Simulation summary

Task: estimate the HSE03 result for KICl2 [R-3m].
Answer: calculated band gap 3.2 eV

Q: What does optB88-vdW give for ZnHfN2 [P3m1] (+4.5% uniaxial strain along [0001], other dimensions held)?
A: The calculated band gap is 2.1 eV.

Task: estimate the HSE06 result for Mg₂SiO₄ (magnesium orthosilicate) [Fd3̄m].
Answer: calculated band gap 7.0 eV
In experiments on Mg2SiO4 (forsterite, Pnma), the band gap is 8.7 eV (300 K, normal-incidence specular reflectance).

Q: What does PBEsol give for LuTeCl [P4/nmm] (same cell size and shape as CeTeCl)?
A: The calculated band gap is 0.8 eV.

Task: estimate the HSE06 result for Ti₃Ni₃GeSi₂ [P6̄2m] (same cell size and shape as Ti₃Pd₃GeSi₂).
Answer: calculated band gap 0.0 eV

Q: What does LDA give for FeO₄ [I4̄2m] (at 6 GPa) (remark: doubtful: the gap is so narrow that the bands may be crossed or inverted)?
A: The calculated band gap is 0.1 eV.

Q: What does HSE06 give for Mo₂CuGa [Pmmm] (same cell size and shape as V₂CuGa)?
A: The calculated band gap is 0.0 eV.

Q: What does HSE06 give for Ba2SeS2 [Cmc21]?
A: The calculated band gap is 2.6 eV.

Task: estimate the HSE06 result for Fe₂ZnGaAl₂ [Amm2].
Answer: calculated band gap 0.0 eV

Task: estimate the DD-RSH-CAM result for wurtzite AlN [P63mc].
Answer: calculated band gap 6.5 eV
Measurements on it find a band gap of 5.9 eV (hexagonal, 293 K).

Q: What does HSE06 give for MoSiC2 [Pmn21]?
A: The calculated band gap is 0.0 eV.

Q: What does OFR2 give for RhNiP [F4̄3m] (same cell size and shape as CuNiP)?
A: The calculated band gap is 0.0 eV.

Task: estimate the HSE06 result for Au2Ga2Te3Se [C2] (-2.4% biaxial strain in the (001) plane).
Answer: calculated band gap 0.3 eV

Q: What does HSE06 give for ZrZnSb₂ [Amm2]?
A: The calculated band gap is 0.0 eV.

Task: estimate the GW (G₀W₀@r²SCAN) result for RbLi₂BiBr₃Cl₃ [P1] ((100)-plane biaxial strain: +1%).
Answer: calculated band gap 5.7 eV

Q: What does GW (G₀W₀@r²SCAN) give for orthorhombic barium disilicide ((010)-plane biaxial strain: +0.8%)?
A: The calculated band gap is 1.5 eV.
Experiment gives unstrained BaSi2 (Pnma) a band gap of 1.3 eV.

Q: What does HSE06 give for ordered Ba₃In₀.₅Ga₀.₅O₅ [I4̄2m] ((001)-plane biaxial strain: +3%)?
A: The calculated band gap is 0.0 eV.

Q: What does HSE06 give for YMnRuSi2 [I-4m2]?
A: The calculated band gap is 0.0 eV.

Task: estimate the LDA (VWN) result for Cs2SeCl4Br2 [I4/mmm] (+3% biaxial strain in the (001) plane).
Answer: calculated band gap 2.1 eV

Task: estimate the HSE12+SOC result for La₂PdIrMg₄ [Amm2] (same cell size and shape as La₂PdIrIn₄).
Answer: calculated band gap 0.0 eV

Q: What does HSE06 give for TiAuGa [F-43m] (-1.2% biaxial strain in the (001) plane)?
A: The calculated band gap is 0.9 eV.

Task: estimate the HSE06 result for Ba₃Ti₂O₇ [I4/mmm].
Answer: calculated band gap 3.4 eV

Q: What does HSE06 give for wurtsalt ZnZrN₂ [P3m1]?
A: The calculated band gap is 3.2 eV.

Task: estimate the HSE06 result for TiNbCAs [P-6m2].
Answer: calculated band gap 0.0 eV